crystal; symmetry; case; method; remark; result
AuAsO3; C2/m; (100) facet, film thickness 9.7 Å; rVV10; doubtful: it includes the strain energy of another functional's geometry; E_surf 0.7 J/m2
BaPt2In; P6_3/mmc; strontium-on-barium substitution (SrBa), site fraction 1/8; HSE06; doubtful; N(E) within ~0.4 eV of EF 0.323 states/eV per atom
Si; Ia-3; Mg substituting for Si, 1 in 64; LDA; doubtful: it includes the strain energy of another functional's geometry; substitution energy 0.9 eV
W2N3; P6_3/mmc; arsenic-on-nitrogen substitution (AsN) (3-fold site), site fraction 1/24; optB88-vdW; doubtful: it includes the strain energy of another functional's geometry; substitution energy 0.3 eV
LiBa2CuP2; P-6m2; (11-20) facet, film thickness 10.7 Å; HISS; -; computed bandgap energy 1.5 eV
Mn2As; -; thin film exposing the (110) face, thickness of about 8 Å, with substitution of the outermost Mn by Cu; optPBE-vdW; -; "N(E) within ~0.2 eV of EF 0.714 states/eV per atom; spin polarization ratio near the Fermi energy 25.72 %; maximum local spin moment 2.600 Bohr magnetons"
SrBF5; Amm2; -; evGW@r²SCAN; -; computed bandgap energy 12.1 eV
double perovskite Sr2CeIrO6; -; (010) facet, film thickness 11.7 Å; PBEsol; -; "N(E) within ~0.2 eV of EF 0.414 states/eV per atom; spin polarization ratio near the Fermi energy -43.75 %; maximum local spin moment 0.416 Bohr magnetons"
Y3Zn2Al3; Cmcm; (010) facet, film thickness 10.5 Å; HSE06; -; N(E) within ~0.2 eV of EF 0.389 states/eV per atom
černýite (Cu2CdSnS4); -; beryllium-on-cadmium substitution (BeCd), site fraction 1/4; PBEsol; -; "cell length a 5.446 Å; c 10.79 Å; average distance from the dopant site to its 4 nearest neighbors 2.175 Å; ΔV_atom/V_atom -3.373 %"
two-layer pseudowollastonite (CaSiO3); C2/c; Ba substituting for Ca (site 2 of 2), 1 in 6; PBEsol; -; substitution energy 0.5 eV
NbNiSi; Pnma; -; r2SCAN; -; N(E) within ~0.4 eV of EF 0.584 states/eV per atom
Sc5Co4Ga; P4/mmm; (110) facet, film thickness 6.6 Å; r2SCAN; -; E_surf 1.8 J/m2
CuAl7; P1; neutral carbon in an interstitial position (C_i), supercell of 32 atoms; LDA; -; N(E) within ~0.4 eV of EF 0.359 states/eV per atom
Sc6Se5S; C2/m; neutral Sc vacancy (site 2 of 2), 36-atom cell; r2SCAN; -; "avg. 1NN radial relaxation around the defect (+ outward, − inward) 0.012 Å; maximum host-atom displacement Δr_max 0.247 Å"
MgHg2Se3; Imm2; -; SevenNet-l3i5 (machine-learned potential); -; heat of formation -0.5 eV/atom